DFT results

[rev-vdW-DF2] adsorbed CH₃CH(CH₃)OH on Ru(0001) (cyclopentadienyl precoverage 1.9 nm⁻²), 1.59 nm² of surface per periodic cell (remark: this method missed its lab check on clean surfaces; the clean surface's cell may differ in width): change in E_ads with respect to the pristine surface (positive = less strongly bound) = 0.20 eV
[HSE06 on r2SCAN geometries] amorphous mixed oxide of indium, gallium and zinc in the atomic proportions 3:1:1, In atom (bonded to 5 O; 3.99 Å from the defect) at an O vacancy (charge 0; the missing O was bonded to 2 In, 1 Ga and 1 Zn; nearest metals Ga at 1.4 Å, In at 2.0 Å, In at 2.2 Å, Zn at 2.6 Å and Ga at 3.2 Å) (remark: such values missed their lab check, which had only other elements; a learned potential made the glass; it may ionize in a larger cell): C_Q(¹¹⁵In) = 228 MHz
[optB86b-vdW on r2SCAN geometries] WC (P6̄m2), vacancy-assisted tantalum migration, substitutional on the W site, paired with a W vacancy, chemical potentials limited by the elemental phases or spontaneous vacancy formation, competing compounds neglected (remark: the same calculation in r2SCAN missed its lab check; diffusion in real samples may be far faster): activation energy for diffusion including vacancy formation in the tungsten-rich limit = 10.25 eV, activation energy for diffusion including vacancy formation in the carbon-rich limit = 9.76 eV
[PBEsol ΔSCF on r2SCAN+rVV10 geometries] bare Cu(111), W atom (in C4O4W; bonded to 4 C, and to 4 Cu of the surface) of the adsorbed product of the step W(CO)5* → W(CO)4* + CO* (earlier: W(CO)6 dissociates at its bond to CO), coverage 1.14 per nm² (remark: its lab check passed, but had no case like this; its calibration, in a metal, may not carry over; the product may have lower forms; less sure for a transition metal in a compound): W 4f7/2 core-level binding energy relative to E_F (calibrated against one experimental peak) = 30.76 eV
[HISS] hydrogen interstitial defect in a-In-Sn-O, In/Sn = 5/1 (remark: a learned potential made the glass; not checked against measurements): standard deviation over sites of the lowest single-hop barrier for proton transfer to another O, charge +1 = 0.20 eV
[ωB97M-V/SMD//B3LYP-D4] the aqueous cleavage of the Si-Ge bond of SiH(GeH3)(OH)-GeH3 (a cluster model of SiGe) by HF2⁻ with NH4⁺, 3 further explicit waters, etchant at 1 mol/L, its parts already together, associative path (remark: this method missed its lab check; ωB97M-V's barriers for Ge and SiGe are far above those from measured etch rates): Δ‡G at 25 °C (greatest increase from the reactants or any preceding local minimum) = 56.7 kJ mol⁻¹, decadic logarithm of the Eyring–Polanyi rate per bond in s⁻¹ at 25 °C with the pre-formed etchant complex at 1 mol dm⁻³ = 2.9
[r2SCAN on r2SCAN+rVV10 geometries] amorphous-phase GeSe₂, reaction Se-Se + H2 → Se-H + H-Se of one molecule with one Se-Se bond, representative 2.35 Å Se–Se bond, attacked Se with 1 Se + 1 Ge neighbours, leaving Se with 1 Se + 1 Ge at 94° to the bond (remark: barely checked against measurements; a learned potential made the glass; other bonds change too; probably about 0.2 eV too low, to judge by coupled cluster on molecules): reaction barrier measured from the free molecule and the empty glass = 1.69 eV, activation barrier ΔE‡ referenced to the molecule's most stable precursor state at the bond = 1.73 eV
[HSE06 on r2SCAN geometries] Ga-Zn-O in the amorphous phase (Ga:Zn at. ratio 1:2), Zn atom (neighbours O at 1.92, 2.01 and 2.03 Å; nearest metal Zn at 2.80 Å; 1.88 Å from the defect) at an O vacancy with one H 2.9 Å away (charge 0; as H on metal; the missing O was bonded to 1 Ga and 3 Zn; the metals nearest to the vacant site are Zn at 1.7 Å, Zn at 1.9 Å, Ga at 3.4 Å, Zn at 3.4 Å and Ga at 3.6 Å) (remark: a learned potential made the glass; this form is never the stable one in HSE06): site-projected s spin magnetisation (PAW sphere) = 0.069 electrons, p contribution to the atom's net spin in its projector augmented-wave (PAW) sphere = 0.051 electrons, atomic d spin population ρ_d within the PAW radius = -0.002 electrons
[HSE06 ΔSCF on r2SCAN geometries] 4H-SiC, nitrogen-carbon pair (N_C–C_Si), 4H polytype, charge -1, on the Si site with 4 C at 1.88 to 1.89 Å and the C site with 4 Si at 1.88 to 1.90 Å, atom: N with 3 Si at 1.77 Å, part of the defect (remark: such values missed their lab check): ΔE_B(N 1s) relative to N_C (q = +1) = -2.40 eV
[r2SCAN with half a core hole] amorphous mixed oxide of indium, gallium and zinc in the atomic proportions 3:2:1, O atom (neighbours Ga at 1.94 Å (which has 4 O), In at 2.13 Å (5 O), In at 2.17 Å (4 O), In at 2.24 Å (6 O)), quenched, defect-free, sample ID 2, 1 eV broadening applied, energy calibrant: measured ZnO peak (remark: not checked against measurements; a learned potential made the glass): maximum cross-section σ_max of the 1st of 3 O K-edge absorption peaks = 0.93 Mb, peak absorption cross section at the oxygen K edge (2nd peak out of 3) = 1.54 Mb, oxygen K-edge X-ray absorption cross section at peak 3 of 3 = 0.44 Mb
[HSE06] zircon (ZrSiO₄), vacancy-aluminum pair (V_O–Al_Si), minimum-energy configuration at every charge state (remark: not checked against measurements): relaxation volume at charge +1, Fermi level at the top of the valence band = 3.4 Å^3, relaxation volume ΔV_rel of the +1 charge state, Fermi energy at the conduction band edge = 7.8 Å^3, linear strain dependence of the formation energy under in-plane biaxial tension on (001), defect charge +1, Fermi level pinned at the valence band edge = -41 meV/%, strain derivative of the defect formation energy for uniaxial stress along [100] (tensile strain positive), charge state +1, E_F at the VBM, minimum over defect orientations = -91 meV/%, upper limit over orientations of the formation energy vs. tensile strain slope, uniaxial stress along [100], charge +1, Fermi energy at the valence band edge = 52 meV/%
[r2SCAN+rVV10] hydroxylated (0001) slab of wurtzite ZnO (bridging OH: 5.6 nm⁻²), surface O atom (bonded to 2 Zn, and to Ga of the adsorbate; 0.1 Å above the adsorbate-free surface's top heavy atom) beside the adsorbed product of the step O-H* + O-GaMe2* → (O)2GaMe* + CH4 (earlier: GaMe3 binds at O-H and loses Me as CH4), at a coverage of 0.92/nm² (remark: the slab has an unscreened polarization field; the product may have lower forms): smallest bond length d(O–Zn) = 2.02 angstrom, max. O-Zn bond distance = 2.07 angstrom, O–Ga(ads) bond length = 1.87 angstrom
[PBEsol] adsorbed Pd monomer on ML 1T-SnS₂ (remark: the same calculation in r2SCAN+rVV10 missed its lab check on barriers): adatom migration barrier for hopping in the most favorable direction = 0.927 eV
[ωB97X-D3(BJ)] gas-phase reaction RuF₅ + HBr → RuBrF₄ + HF: bond length r(Ru–F) (reactant 1, reacting bond) = 1.83 angstrom, Mayer bond order of the reacting Ru-F bond in the first reactant = 0.89, Hirshfeld charge of Ru in the first reactant = 1.02 e, second reactant's reacting H–Br bond length = 1.42 angstrom, H-Br Mayer BO (reacting bond, reactant 2) = 0.99
[optB88-vdW//rev-vdW-DF2] the reaction Mo(CH2CHCH2)(CO)2* → Mo(CO)2* + CH2CHCH2* on Mo(111) (remark: the same calculation in rev-vdW-DF2 missed its lab check; the barrier may be far too high, as the path may not begin at the reactant's lowest pose): forward activation barrier from the adsorbed reactant = 0.70 eV
[r2SCAN on r2SCAN+rVV10 geometries] 2H-MoSe₂:V (P63/mmc, [V] = 6.7×10²⁰ cm⁻³, 4.17% of Mo sites), bulk layered material, ordered neutral dopants, lattice constants fixed at pristine r2SCAN+rVV10 values, SOC neglected (remark: the same calculation in HSE06 missed its lab check; the sampled k-points may miss some valleys): optical effective mass m*_opt of the dopant-free host with as many holes and a uniform neutralizing background = 1.00 mₑ, unscreened plasmon energy of the undoped host at matched hole density in a homogeneous neutralizing background = 0.961 eV
[r²SCAN] In-Ga-O in the amorphous phase (In:Ga at. ratio 3:1), In atom (bonded to 5 O and 1 H; to 6 O without the defect; 2.01 Å from the defect) at an O vacancy holding one H (charge -1; as H on metal; the missing O was bonded to 4 In; nearest metals In at 2.0 Å, In at 2.3 Å, In at 2.3 Å, In at 2.3 Å and In at 3.6 Å) (remark: not checked against measurements; a learned potential made the glass; it may ionize in a larger cell; metals trap two of the electrons, and in HSE06 such forms are almost never as stable as charge +1; without the cell's charged background, about 0.2 eV higher per unit of positive charge; with the core hole its sign may differ): initial-state contribution to the In 1s binding energy shift from the average over In atoms in the defect-free film = 0.32 eV, ΔE_B(In 1s, initial state) with respect to the same site in the defect-free cell = 0.24 eV
[r2SCAN+rVV10//rev-vdW-DF2] sublimation Ga2(C6H14NO)2(Me)4(s) → Ga2(C6H14NO)2(Me)4(g) (C6H14NO has SMILES CC(C)N([O-])C(C)C), molecular lattice, sp. gr. P1̄, primitive-cell Z = 1, hypothetical packing borrowed from the Al congener (remark: the same calculation in rev-vdW-DF2 missed its lab check on differences between like compounds): electronic energy change on sublimation (no vibrational terms) = 131.3 kJ mol⁻¹, molar sublimation enthalpy Δ_subH_m(298 K) = 128.2 kJ mol⁻¹
[HSE06-D3(BJ)//r2SCAN+rVV10] 5-fold site on the ScF₃(100) surface, reaction Sc* + 3 F* + 3 CH3COOH(g) → Sc vacancy + Sc(CH3COO)3(g) + 3 HF(g) at a top Sc atom (originally bonded to 5 F), simulation cell with a 1.62 nm² cross-section parallel to the surface (remark: r2SCAN+rVV10 missed its lab check on which materials etch; includes a rearrangement of the surface; the vacancy's form may be peculiar to r2SCAN+rVV10): overall reaction energy, normalized per atom removed = 5.25 eV
[RPBE//r2SCAN+rVV10] bare GaSb(110), etch step *SbH + HCl(g) → Cl (on 1 Ga) + *SbH-H (HCl splitting its H-Cl bond; once the site has reacted with 1 HCl), 1.58 nm² cell (remark: not checked against measurements): binding energy of the reactant to the surface (negative if bound) = -0.10 eV, product energy relative to the separated reactants = 0.00 eV
[RPBE on rescaled rev-vdW-DF2 geometries] substitutional H at the Ru site 4.2 Å below the Ru/Si-terminated (110) surface of CsCl-type RuSi, H off-centre in the vacancy, vacancy formation energy included (remark: the same calculation in rev-vdW-DF2 missed its lab check on pure metals): E_subst(H_Ru) relative to ½ H₂(g) and Ru(s) = 2.85 eV
[one-shot HSE06 on r2SCAN+rVV10 orbitals and geometries] zb-GaN (F-43m) (110) free-standing film of 10 cation layers, indices based on a 4.5 × 4.5 × 4.5 Å unit cell, 2×2 supercell, coverage of 3 H₂O per 57 Å² on each side (remark: not checked against measurements; sensitive to the arrangement of H): shift in bulk-based ionization potential from the bare-slab value (averaged over both surfaces) = -0.24 eV
[HSE06 at r2SCAN's lattice] GaAs, hydrogen-boron pair (Hᵢ–B_Ga), charge -1, C3v symmetry, local vibrational mode: the 3rd highest of 4, 2-fold degenerate: ω_harm (64-site cell, 1 k-point) = 551 cm^-1
[r²SCAN] Ni₂Al₃ (P3̄m1), interstitial argon atom, most stable site, Ar next to 4 Al and 1 Ni, host Al/Ni displaced off the lattice sites, Ar taken from Ar gas (remark: not checked against measurements): solution energy without ZPE correction = 6.78 eV, E_sol (with ZPE) = 6.82 eV